Benchmark for MnF3 (P-1)

Density: measured: 3.66 g/cm³ (triclinic, distorted rhombohedral, powder, X-ray diffraction) | calculated: r²SCAN+U 3.58 g/cm³